tetragonal SnSi9 (I-4, #82); DFT-PBE (remark: doubtful); average electron effective mass: 0.26 m_0
monoclinic Y5InN6 (P2/m, #10); DFT-r2SCAN; average electron effective mass: 0.28 m_0
monoclinic ZrBr4 (P2/c, #13); GLLB-SC (remark: doubtful); average electron effective mass: 2.64 m_0
trigonal GeSi2 (P-3m1, #164), -1.2% uniaxial strain along [1-100]; DFT-PBEsol (remark: doubtful: the k-points may have missed a band edge, or a crossing of bands); average electron effective mass: 0.27 m_0
GeSi13 (R3); SCAN; average electron effective mass: 0.26 m_0
InGaS2, sheet, on the lattice of InGaSe2; DFT (LDA); average electron effective mass: 0.20 m_0
ZrPtS2Se2, 2D form, +1.5% uniaxial strain along a shortest lattice vector; DFT-r2SCAN; average electron effective mass: 0.40 m_0
monoclinic Pb2Bi2O5 (P2_1/c, #14); DFT-PBE (remark: doubtful); average electron effective mass: 1.22 m_0